Calculated properties

formula  space group  theory  remark  formation enthalpy [eV per atom]
tetragonal Hf3Se  I-4  DFT-r2SCAN  doubtful: it includes the strain energy of another functional's geometry  -0.6
rhombohedral Ba2Ta15O32  R-3  DFT-HSE06  -  -2.9
trigonal CoTeS  P3m1  rVV10  -  -0.3
Sb6S4Te5  Cm  DFT (LDA)  doubtful: it includes the strain energy of another functional's geometry  -0.2